{"compound": "Sn5SSe4", "space_group": "No. 12", "method": "PBEsol", "lowest optical phonon at the zone centre (negative if imaginary) [cm⁻¹]": 29.87}